First-principles data

At the RPBE on rescaled r2SCAN geometries level, a freestanding 0.88-nm-thick (100)-oriented thin film of CoSi (cobalt monosilicide) in P2_13 (16-atomic-layer slab, Co/Si termination on both sides, each cut 0.87 Å above the adjacent Co/Si layer) (remark: this method missed its lab check on elements' work functions) shows a WF of 4.46 eV.
According to HSE06-D3(BJ)//r2SCAN+rVV10, the reaction O-H* + TiCl4 → O-TiCl3* + HCl (first ligand exchange) on hydroxylated α-Al2O3(0001) with 15.3 bridging OH/nm² (surface supercell of 1.37 nm²) (remark: not checked against measurements) has an adsorption energy prior to reaction, negative for binding of -1.29 eV, a reaction energy from separated reactants to separated products of -0.57 eV, a ΔE_rxn from the separated reactants to the separated products, at the most favourable site found of -1.62 eV, an energy of reaction from isolated reactants to adsorbed products, before any product desorbs of -1.13 eV and an energy of desorption of the gaseous product of 0.56 eV.
At the B2GP-PLYP-D3(BJ)//ωB97X-D3(BJ) level, the gas-phase dissociation LaCl2(OMe) → LaCl2 + OCH3 (remark: not checked against measurements) shows an energy required to break the bond at T = 0 K of 4.95 eV.
At the RPBE//r2SCAN+rVV10 level, the etch reaction ZnF2(s) + TMEDA(g) → ZnF2(TMEDA)(g) (TMEDA = tetramethylethylenediamine) of bulk solid ZnF2 in P42/mnm (remark: only r2SCAN+rVV10 has a lab check's verdict) shows an overall reaction energy per removed atom of 0.19 eV.
According to rev-vdW-DF2, scission of surface-bound CH3NC(CH3)(O)NCH3 into surface-bound CH3NC(CH3)O and CH3N on Rh(111) (remark: this method missed its lab check) has an activation barrier relative to the adsorbed reactant of 0.27 eV.
At the r2SCAN level, Cl_O in amorphous In-Ga oxide (In:Ga = 1:5) (in place of an O atom that had three Ga nearest neighbors at 1.83, 1.95 and 1.95 Å) (remark: a learned potential made the glass; not checked against measurements; one site in one model; in a larger cell the conduction band may take its electrons) shows a (+/−) thermodynamic transition level below the conduction band edge of -0.75 eV.
According to rev-vdW-DF2//r2SCAN+rVV10, the etch step (*Si)2(*SiH)SiH + HF(g) → (*Si)(*SiH)SiHF + *SiH (HF breaking the Si-Si back bond) on Si(100)-(2×1):H with one H on each dimer atom (cell area 1.18 nm²) (remark: not checked against measurements) has a pre-reaction adsorption energy, negative for a bound state of -0.19 eV and a reaction energy relative to the separated reactants of -0.43 eV.
At the r2SCAN+rVV10 level, two layers of pseudomorphic Ag on Mo(110) (remark: the added element's arrangement is assumed) shows a WF of 4.5 eV.
According to dielectric-dependent range-separated hybrid r2SCAN, intralayer Mo interstitial in free-standing monolayer 2H-WSe2 (remark: such values missed their lab check) has a (2+/+) thermodynamic transition level above the valence band edge of 0.11 eV, a (2+/+) thermodynamic transition level below the conduction band edge of 2.46 eV and a (+2/+1) charge transition level relative to the vacuum level of -5.65 eV.
At the a collision-limit estimate on PBE0-D3(BJ) level, the gas-phase reaction InMe2(NMe2) → InMe2 + NMe2 (remark: not checked against measurements) shows a log10 of the upper limit to the high-pressure-limit rate constant (s⁻¹) at 200 °C of -7.7, a log10 of the upper limit to the high-pressure-limit rate constant (s⁻¹) at 300 °C of -2.9 and a log10 of the upper limit to the high-pressure-limit rate constant (s⁻¹) at 400 °C of 0.5.
According to r2SCAN+rVV10//rev-vdW-DF2, copper adatoms on the (111) face of copper (A = 0.9 nm²) (remark: not checked against measurements; lies above a mixture of thinner and denser layers in rev-vdW-DF2) has a ΔE_f per adsorbate at 20.0 nm^-2 vs. Cu(s), mean of 0.20 eV.
According to harmonic transition-state theory on RPBE//rev-vdW-DF2, the surface reaction Ti(CH3)(a) → Ti(CH2)(a) + H(a) on the Si termination of TiSi(210) (unit cell axes b < c < a) has a log10 of the forward rate constant in s⁻¹ at 200 °C of 3.0, a log10 of the forward rate constant in s⁻¹ at 300 °C of 4.8, a log10 of the forward rate constant in s⁻¹ at 400 °C of 6.1 and a log10 of the reverse reaction rate per site in s⁻¹ at unit coverages and 300 °C of 10.0.
According to transition-state theory on rev-vdW-DF2 on r2SCAN+rVV10 geometries, one NH3 molecule in a-BN with sp² hybridization (remark: not checked against measurements; the glass is a bond-switching model; for the intact gas, which may also react with the glass; uncertain by an order of magnitude or more; a real film may be far more permeable; in some cells a lower path may be missing, or the barrier is only a lower bound for its path, or one of the path's saddles is unconfirmed, so the barrier may be too low) has a 5-cell median of log₁₀ permeability at 200 °C in the dilute limit, with permeability in mol·m/(m²·s·Pa) of -42.3 and a 5-cell median of log₁₀ permeability at 400 °C in the dilute limit, with permeability in mol·m/(m²·s·Pa) of -34.5.
At the LAK + Boltzmann transport with a constant mean free path level, Li2Pd3B in P4332 (r2SCAN structure) (remark: the same calculation in r2SCAN missed its lab check) shows a weak-field ordinary Hall coefficient at 295 K of -6.70 ×10⁻¹⁰ m³/C.
At the r2SCAN level, La2Rh3Si5 in Ibam (crystal structure from r2SCAN, cell edges c, a, b in order of increasing length) shows an areal ballistic conductance for transport normal to the (111) plane of 0.324 ×10¹⁵ S/m².
According to PBEsol on r2SCAN geometries, vacancy-mediated migration of Sn in RuAl (ruthenium aluminide) in Pm-3m (occupying the Ru lattice site, associated with a missing Ru atom) (remark: the same calculation in r2SCAN missed its lab check; may not be converged with the cell's size; an upper bound) has a diffusion activation energy at constant vacancy concentration of 2.30 eV.